Relaxed structures from a DFT study of interstitial N at the perfect basal screw dislocation in GaN (P63mc)

They can include metastable forms and reference structures, such as a clean host or a free molecule. Learned potentials proposed many of the starting structures, and made any amorphous part.

The defect in the perfect supercell (Ga288N289, net moment 1 μB), relaxed in r2SCAN:
577
Lattice="16.5425 -15.5511 0 16.5425 15.5511 0 0 0 12.7345" pbc="T T T"
N 18.391 -13.621 0.003
Ga 14.667 -12.986 0.007
N 20.324 -11.017 0.042
Ga 12.78 -10.371 0.034
N 12.843 -8.419 0.007
N 23.908 -8.418 0.004
Ga 9.18 -7.78 0.003
Ga 14.689 -7.779 0.007
Ga 20.275 -7.729 0.016
N 9.186 -5.828 0.002
N 14.7 -5.832 0.003
N 20.243 -5.792 0.002
N 25.739 -5.829 0.002
Ga 7.349 -5.189 0.002
Ga 12.864 -5.191 0
Ga 23.903 -5.185 0.003
N 7.351 -3.236 0.001
N 12.865 -3.239 0.001
N 23.895 -3.233 0.002
N 29.401 -3.246 0.003
Ga 3.678 -2.603 0.001
Ga 9.19 -2.599 0.001
Ga 20.214 -2.602 0.002
Ga 25.732 -2.598 0.002
N 3.681 -0.65 0.002
N 14.704 -0.652 -0.001
N 31.227 -0.671 0.019
N 9.191 -0.646 0.001
N 20.215 -0.647 0.002
N 25.727 -0.646 0.002
Ga 1.843 -0.029 0.011
Ga 7.355 -0.007 0.001
Ga 12.868 -0.011 0.001
Ga 18.378 -0.01 0
Ga 23.89 -0.004 0.002
Ga 29.392 -0.017 0.005
N 7.358 1.947 0.001
N 12.869 1.943 0.001
N 18.377 1.944 0.001
N 23.884 1.948 0.002
N 29.374 1.934 0.008
Ga 3.688 2.586 0.002
Ga 9.197 2.584 0.002
Ga 14.706 2.581 0.001
Ga 20.214 2.584 0.001
Ga 25.72 2.585 0.003
N 9.207 4.537 0.002
N 14.709 4.535 0.001
N 20.214 4.538 0.001
N 25.714 4.539 0.006
Ga 7.373 5.179 0.003
Ga 12.873 5.174 0.001
Ga 18.378 5.176 0.001
Ga 23.879 5.178 0.003
N 12.871 7.128 0.002
N 18.379 7.13 0.001
N 23.886 7.131 0.002
Ga 9.202 7.77 0.002
Ga 14.707 7.766 0.001
Ga 20.216 7.769 0.001
N 14.705 9.72 0.002
N 20.217 9.723 0.002
Ga 12.866 10.354 0.002
Ga 18.38 10.36 0.001
N 18.38 12.315 0.002
Ga 14.696 12.934 0.01
N 14.586 -11.032 0.063
N 18.453 -8.324 0.09
Ga 18.573 -10.248 0.16
N 15.624 -13.602 1.587
Ga 17.463 -12.956 1.578
N 11.899 -11.019 1.622
N 17.479 -10.996 1.575
Ga 15.62 -10.368 1.577
Ga 21.208 -10.364 1.629
N 10.095 -8.419 1.596
N 15.629 -8.416 1.59
N 21.172 -8.411 1.608
Ga 11.933 -7.777 1.599
Ga 23.002 -7.772 1.602
Ga 17.461 -7.742 1.623
N 6.43 -5.828 1.593
N 11.942 -5.826 1.595
N 17.456 -5.802 1.605
N 22.986 -5.821 1.596
Ga 10.105 -5.189 1.594
Ga 15.618 -5.184 1.594
Ga 21.148 -5.173 1.6
Ga 26.656 -5.19 1.594
N 4.595 -3.237 1.595
N 10.108 -3.236 1.593
N 15.62 -3.234 1.593
N 21.14 -3.225 1.597
N 26.65 -3.238 1.594
Ga 6.433 -2.598 1.594
Ga 11.948 -2.6 1.593
Ga 17.463 -2.607 1.587
Ga 22.977 -2.593 1.594
Ga 28.486 -2.602 1.595
N 17.461 -0.651 1.591
N 0.915 -0.65 1.597
N 6.436 -0.645 1.594
N 11.948 -0.647 1.593
N 22.973 -0.641 1.594
N 28.479 -0.65 1.599
Ga 4.599 -0.007 1.596
Ga 10.111 -0.009 1.593
Ga 15.623 -0.013 1.591
Ga 21.133 -0.006 1.592
Ga 26.642 -0.008 1.596
Ga 32.162 -0.009 1.592
N 4.602 1.945 1.596
N 10.113 1.944 1.593
N 15.623 1.942 1.592
N 21.131 1.947 1.593
N 26.634 1.943 1.597
Ga 6.444 2.583 1.596
Ga 11.952 2.582 1.593
Ga 17.459 2.583 1.592
Ga 22.967 2.586 1.594
Ga 28.468 2.581 1.601
N 6.481 4.535 1.608
N 11.957 4.536 1.593
N 17.461 4.537 1.592
N 22.965 4.539 1.595
Ga 10.122 5.176 1.594
Ga 15.625 5.175 1.592
Ga 21.129 5.177 1.593
Ga 26.617 5.18 1.606
N 10.118 7.129 1.594
N 15.625 7.129 1.593
N 21.132 7.131 1.593
Ga 11.954 7.767 1.594
Ga 17.462 7.768 1.593
Ga 22.969 7.77 1.594
N 11.95 9.72 1.595
N 17.463 9.721 1.593
Ga 15.624 10.355 1.595
Ga 21.136 10.361 1.594
N 15.623 12.307 1.597
Ga 17.459 12.948 1.596
N 18.379 -13.595 3.179
Ga 14.703 -12.962 3.182
N 14.708 -11.009 3.181
N 20.228 -11.006 3.187
Ga 12.861 -10.376 3.185
Ga 18.385 -10.366 3.197
N 12.863 -8.422 3.184
N 18.388 -8.415 3.197
N 23.915 -8.419 3.192
Ga 9.181 -7.78 3.188
Ga 14.701 -7.782 3.184
Ga 20.228 -7.774 3.187
N 9.186 -5.827 3.186
N 14.701 -5.829 3.186
N 20.222 -5.822 3.185
N 25.74 -5.827 3.187
Ga 7.349 -5.189 3.185
Ga 12.864 -5.19 3.186
Ga 18.384 -5.176 3.188
Ga 23.903 -5.185 3.187
N 7.351 -3.236 3.185
N 12.865 -3.238 3.185
N 18.382 -3.227 3.187
N 23.896 -3.233 3.186
N 29.41 -3.238 3.185
Ga 3.675 -2.597 3.185
Ga 9.19 -2.599 3.185
Ga 14.704 -2.598 3.185
Ga 20.219 -2.591 3.187
Ga 25.733 -2.597 3.186
N 3.674 -0.642 3.185
N 9.192 -0.646 3.185
N 14.704 -0.646 3.185
N 20.216 -0.64 3.186
N 25.727 -0.645 3.188
N 31.245 -0.644 3.186
Ga 1.837 -0.001 3.184
Ga 7.355 -0.008 3.186
Ga 12.867 -0.009 3.184
Ga 18.377 -0.008 3.183
Ga 23.889 -0.005 3.186
Ga 29.406 -0.007 3.185
N 7.359 1.944 3.188
N 12.869 1.944 3.184
N 18.376 1.946 3.184
N 23.884 1.948 3.187
N 29.406 1.947 3.184
Ga 3.68 2.589 3.184
Ga 9.198 2.583 3.186
Ga 14.707 2.582 3.184
Ga 20.212 2.585 3.184
Ga 25.72 2.585 3.189
N 9.213 4.536 3.19
N 14.71 4.536 3.184
N 20.212 4.538 3.184
N 25.711 4.538 3.195
Ga 7.383 5.18 3.196
Ga 12.875 5.175 3.184
Ga 18.376 5.176 3.184
Ga 23.878 5.179 3.189
N 12.873 7.128 3.185
N 18.378 7.13 3.185
N 23.886 7.132 3.186
Ga 9.206 7.772 3.188
Ga 14.709 7.767 3.185
Ga 20.215 7.77 3.185
N 14.707 9.72 3.186
N 20.217 9.723 3.185
Ga 12.87 10.36 3.185
Ga 18.38 10.361 3.186
N 18.38 12.315 3.186
Ga 14.704 12.953 3.186
N 15.621 -13.601 4.777
Ga 17.46 -12.966 4.777
N 11.943 -11.013 4.776
N 17.46 -11.013 4.777
Ga 15.62 -10.37 4.776
Ga 21.15 -10.368 4.777
N 10.104 -8.421 4.777
N 15.624 -8.417 4.777
N 21.15 -8.415 4.777
Ga 11.943 -7.783 4.777
Ga 17.463 -7.773 4.777
Ga 22.988 -7.777 4.777
N 6.429 -5.827 4.777
N 11.944 -5.83 4.777
N 17.463 -5.821 4.777
N 22.981 -5.825 4.777
Ga 10.107 -5.19 4.777
Ga 15.623 -5.189 4.777
Ga 21.142 -5.185 4.777
Ga 26.659 -5.188 4.777
N 4.593 -3.235 4.777
N 10.109 -3.237 4.777
N 15.623 -3.236 4.777
N 21.139 -3.233 4.777
N 26.654 -3.235 4.777
Ga 6.432 -2.598 4.777
Ga 11.947 -2.599 4.777
Ga 17.459 -2.593 4.777
Ga 22.975 -2.595 4.777
Ga 28.49 -2.597 4.777
N 0.918 -0.639 4.777
N 6.432 -0.645 4.777
N 11.949 -0.647 4.777
N 17.459 -0.642 4.777
N 22.97 -0.643 4.777
N 28.487 -0.644 4.777
Ga 4.595 -0.004 4.777
Ga 10.112 -0.009 4.777
Ga 15.622 -0.006 4.777
Ga 21.133 -0.003 4.777
Ga 26.648 -0.006 4.777
Ga 32.163 -0.004 4.777
N 10.116 1.943 4.777
N 15.622 1.946 4.777
N 21.129 1.949 4.777
N 26.647 1.948 4.777
N 4.597 1.95 4.777
Ga 6.439 2.586 4.777
Ga 11.954 2.582 4.777
Ga 17.46 2.583 4.777
Ga 22.965 2.587 4.777
Ga 28.486 2.586 4.777
N 6.446 4.54 4.777
N 11.963 4.535 4.777
N 17.461 4.537 4.777
N 22.96 4.539 4.777
Ga 10.131 5.177 4.777
Ga 15.625 5.174 4.777
Ga 21.126 5.178 4.777
Ga 26.644 5.177 4.777
N 10.124 7.13 4.777
N 15.625 7.128 4.777
N 21.131 7.131 4.777
Ga 11.959 7.769 4.777
Ga 17.461 7.768 4.777
Ga 22.967 7.772 4.777
N 11.953 9.722 4.777
N 17.462 9.722 4.777
Ga 15.625 10.361 4.777
Ga 21.135 10.363 4.777
N 15.624 12.315 4.777
Ga 17.461 12.956 4.777
N 18.379 -13.595 6.375
Ga 14.703 -12.962 6.371
N 14.708 -11.009 6.372
N 20.228 -11.006 6.367
Ga 12.861 -10.376 6.368
Ga 18.385 -10.366 6.357
N 12.862 -8.422 6.369
N 18.388 -8.415 6.356
N 23.915 -8.419 6.362
Ga 9.181 -7.779 6.365
Ga 14.701 -7.782 6.369
Ga 20.228 -7.774 6.367
N 9.186 -5.827 6.368
N 14.701 -5.829 6.367
N 20.222 -5.822 6.369
N 25.74 -5.827 6.367
Ga 7.349 -5.189 6.368
Ga 12.864 -5.19 6.367
Ga 18.384 -5.176 6.365
Ga 23.903 -5.185 6.366
N 7.351 -3.236 6.368
N 12.865 -3.238 6.368
N 18.382 -3.227 6.367
N 23.896 -3.233 6.367
N 29.41 -3.238 6.368
Ga 3.675 -2.597 6.368
Ga 9.19 -2.599 6.368
Ga 14.704 -2.598 6.369
Ga 20.219 -2.591 6.366
Ga 25.733 -2.597 6.367
N 3.674 -0.642 6.368
N 9.192 -0.646 6.368
N 14.704 -0.646 6.369
N 20.216 -0.64 6.368
N 25.727 -0.645 6.366
N 31.245 -0.644 6.367
Ga 1.837 -0.001 6.369
Ga 7.355 -0.008 6.367
Ga 12.867 -0.009 6.369
Ga 18.377 -0.008 6.37
Ga 23.889 -0.005 6.367
Ga 29.406 -0.007 6.368
N 7.359 1.944 6.366
N 12.869 1.944 6.369
N 18.376 1.946 6.369
N 23.884 1.948 6.366
N 29.406 1.947 6.369
Ga 3.679 2.589 6.37
Ga 9.198 2.583 6.367
Ga 14.707 2.582 6.37
Ga 20.212 2.585 6.369
Ga 25.72 2.585 6.364
N 9.213 4.536 6.364
N 14.71 4.536 6.369
N 20.212 4.538 6.369
N 25.711 4.538 6.358
Ga 7.383 5.18 6.358
Ga 12.875 5.175 6.369
Ga 18.376 5.176 6.369
Ga 23.878 5.179 6.364
N 12.873 7.128 6.369
N 18.378 7.13 6.369
N 23.886 7.132 6.367
Ga 9.206 7.772 6.365
Ga 14.709 7.767 6.368
Ga 20.215 7.77 6.369
N 14.707 9.72 6.367
N 20.217 9.723 6.368
Ga 12.87 10.36 6.368
Ga 18.38 10.361 6.368
N 18.38 12.315 6.367
Ga 14.704 12.953 6.367
N 11.898 -11.018 7.931
Ga 21.207 -10.365 7.925
N 21.172 -8.412 7.946
Ga 17.461 -7.742 7.93
N 17.456 -5.802 7.949
N 6.481 4.535 7.946
Ga 26.617 5.179 7.947
N 15.624 -13.602 7.966
Ga 17.463 -12.956 7.975
N 17.478 -10.997 7.979
Ga 15.62 -10.368 7.975
N 10.095 -8.419 7.957
N 15.629 -8.416 7.963
Ga 11.933 -7.777 7.954
Ga 23.002 -7.772 7.952
N 6.43 -5.828 7.96
N 11.942 -5.826 7.959
N 22.986 -5.821 7.957
Ga 10.105 -5.189 7.96
Ga 15.617 -5.184 7.959
Ga 21.148 -5.173 7.953
Ga 26.656 -5.19 7.959
N 4.595 -3.237 7.959
N 10.108 -3.236 7.96
N 15.62 -3.234 7.96
N 21.14 -3.225 7.956
N 26.65 -3.238 7.959
Ga 6.433 -2.598 7.96
Ga 11.948 -2.6 7.961
Ga 17.463 -2.607 7.966
Ga 22.977 -2.593 7.96
Ga 28.486 -2.602 7.958
N 17.461 -0.651 7.962
N 0.915 -0.65 7.957
N 6.435 -0.645 7.96
N 11.948 -0.647 7.961
N 22.973 -0.641 7.96
N 28.479 -0.65 7.954
Ga 4.599 -0.007 7.958
Ga 10.111 -0.009 7.96
Ga 15.623 -0.013 7.962
Ga 21.133 -0.006 7.961
Ga 26.642 -0.008 7.958
Ga 32.162 -0.009 7.961
N 4.602 1.945 7.957
N 10.113 1.944 7.96
N 15.623 1.942 7.961
N 21.131 1.947 7.96
N 26.634 1.943 7.956
Ga 6.444 2.583 7.957
Ga 11.952 2.582 7.961
Ga 17.459 2.583 7.961
Ga 22.967 2.586 7.959
Ga 28.468 2.581 7.952
N 11.957 4.536 7.96
N 17.461 4.537 7.961
N 22.965 4.539 7.958
Ga 10.122 5.176 7.959
Ga 15.625 5.175 7.961
Ga 21.129 5.177 7.96
N 10.118 7.129 7.959
N 15.625 7.129 7.961
N 21.132 7.131 7.96
Ga 11.954 7.767 7.959
Ga 17.462 7.768 7.96
Ga 22.969 7.77 7.96
N 11.951 9.72 7.958
N 17.463 9.721 7.96
Ga 15.624 10.355 7.958
Ga 21.136 10.361 7.959
N 15.623 12.307 7.956
Ga 17.459 12.948 7.958
Ga 18.572 -10.247 9.394
Ga 14.667 -12.986 9.547
N 14.586 -11.032 9.488
N 20.323 -11.017 9.512
Ga 12.779 -10.371 9.519
N 12.842 -8.419 9.546
N 23.908 -8.418 9.55
N 18.453 -8.323 9.463
Ga 14.689 -7.779 9.546
Ga 20.275 -7.729 9.537
N 31.227 -0.671 9.534
Ga 1.843 -0.029 9.543
Ga 29.392 -0.017 9.548
N 29.374 1.934 9.545
Ga 25.72 2.585 9.55
N 25.714 4.538 9.547
Ga 14.696 12.934 9.544
N 18.39 -13.621 9.551
Ga 9.18 -7.78 9.551
N 9.186 -5.828 9.552
N 14.7 -5.832 9.55
N 20.243 -5.792 9.552
N 25.739 -5.829 9.551
Ga 7.349 -5.189 9.552
Ga 12.864 -5.191 9.553
Ga 18.375 -5.223 9.57
Ga 23.903 -5.185 9.551
N 18.38 -3.254 9.556
N 7.351 -3.236 9.552
N 12.865 -3.239 9.553
N 23.895 -3.233 9.552
N 29.401 -3.246 9.55
Ga 3.678 -2.603 9.552
Ga 9.19 -2.599 9.552
Ga 14.706 -2.607 9.557
Ga 20.214 -2.602 9.551
Ga 25.732 -2.598 9.551
N 3.681 -0.65 9.552
N 14.704 -0.652 9.554
N 9.191 -0.646 9.552
N 20.215 -0.647 9.551
N 25.727 -0.646 9.551
Ga 7.355 -0.007 9.552
Ga 12.868 -0.011 9.553
Ga 18.378 -0.01 9.553
Ga 23.89 -0.004 9.551
N 7.358 1.947 9.552
N 12.869 1.943 9.552
N 18.377 1.944 9.553
N 23.884 1.948 9.551
Ga 3.687 2.586 9.551
Ga 9.197 2.584 9.552
Ga 14.706 2.581 9.553
Ga 20.214 2.584 9.552
N 9.207 4.537 9.552
N 14.709 4.535 9.552
N 20.214 4.538 9.552
Ga 7.373 5.179 9.55
Ga 12.873 5.174 9.552
Ga 18.378 5.176 9.552
Ga 23.879 5.178 9.551
N 12.871 7.128 9.552
N 18.379 7.13 9.552
N 23.886 7.131 9.551
Ga 9.202 7.77 9.552
Ga 14.707 7.766 9.552
Ga 20.216 7.769 9.552
N 14.705 9.72 9.552
N 20.217 9.723 9.552
Ga 12.866 10.354 9.552
Ga 18.38 10.36 9.552
N 18.38 12.315 9.552
N 15.528 -13.696 11.144
Ga 17.39 -13.174 11.144
N 16.925 -11.338 11.144
N 11.912 -11.015 11.144
Ga 15.308 -10.375 11.142
N 17.863 -10.368 11.145
Ga 21.168 -10.363 11.144
N 15.567 -8.456 11.143
N 10.095 -8.42 11.144
N 21.151 -8.408 11.144
Ga 17.482 -7.983 11.144
Ga 11.933 -7.781 11.144
Ga 22.994 -7.777 11.144
N 17.462 -5.914 11.144
N 6.431 -5.828 11.144
N 11.942 -5.829 11.144
N 22.988 -5.824 11.144
Ga 10.105 -5.19 11.144
Ga 15.646 -5.224 11.144
Ga 21.156 -5.165 11.144
Ga 26.655 -5.191 11.144
N 15.627 -3.257 11.144
N 4.596 -3.239 11.144
N 10.107 -3.237 11.144
N 21.144 -3.22 11.144
N 26.649 -3.239 11.144
Ga 6.433 -2.598 11.144
Ga 11.946 -2.601 11.144
Ga 17.462 -2.609 11.144
Ga 22.979 -2.59 11.144
Ga 28.486 -2.605 11.144
N 17.46 -0.652 11.144
N 28.481 -0.654 11.144
N 0.907 -0.644 11.144
N 6.434 -0.645 11.144
N 11.947 -0.648 11.144
N 22.974 -0.639 11.144
Ga 32.118 -0.07 11.144
Ga 4.598 -0.006 11.144
Ga 10.111 -0.008 11.144
Ga 15.624 -0.012 11.144
Ga 21.132 -0.01 11.144
Ga 26.643 -0.009 11.144
N 4.602 1.949 11.144
N 10.113 1.945 11.144
N 15.623 1.943 11.144
N 21.131 1.945 11.144
N 26.633 1.944 11.144
Ga 6.442 2.589 11.144
Ga 11.952 2.582 11.144
Ga 17.46 2.583 11.144
Ga 22.967 2.585 11.144
Ga 28.469 2.579 11.144
N 6.46 4.542 11.144
N 11.956 4.535 11.144
N 17.461 4.537 11.144
N 22.965 4.539 11.144
Ga 10.121 5.175 11.144
Ga 15.625 5.175 11.144
Ga 21.13 5.177 11.144
Ga 26.621 5.177 11.144
N 10.117 7.129 11.144
N 15.625 7.128 11.144
N 21.133 7.131 11.144
Ga 11.953 7.766 11.144
Ga 17.461 7.768 11.144
Ga 22.97 7.77 11.144
N 11.949 9.718 11.144
N 17.462 9.722 11.144
Ga 15.623 10.357 11.144
Ga 21.137 10.359 11.144
N 15.618 12.312 11.144
Ga 17.458 12.948 11.144
Ga 18.375 -5.223 12.718
N 18.38 -3.254 12.732
Ga 14.706 -2.607 12.73
